Calculated properties

H-covered Si(001)-2×1, band of the twist of BH2 bonded to two Si (one mode per cell) at the reacting site after the step BH3(g) + H* → BH2* + H2(g) (at a surface Si atom), 2.4 nm² cell by rev-vdW-DF2 (remark: the product may have lower forms) => harmonic wavenumber 661 cm-1